Q: What does GGA-PBEsol give for Ta segregated at the Σ9 (114)[1-10] symmetric tilt grain boundary in bcc W (areal solute density 1/0.85 nm⁻²) (remark: the same calculation in r2SCAN missed its lab check)?
A: The segregation energy from a substitutional site in bulk W (negative if bound) (most stable site) is -0.62 eV.